First-principles data

At the HSE06 level, nickel oxide (NiO) (R-3m, no. 166) shows an electron effective mass of 0.98 electron masses.

At the PBEsol level, tetragonal molybdenum monoboride (at 4 GPa) shows a density of states within about 0.2 eV of the Fermi level of 0.321 states/eV per atom.